Formula, Space group, System, Functional, Remark, Highest optical phonon frequency at Γ [cm-1]
tetragonal SiGe2C, P-4m2, uniaxial strain ε = +0.5% along [100], GFN1-xTB (tight binding), without LO-TO splitting, 455
SiSn, P3m1, -, DFT-PBE, without LO-TO splitting, 435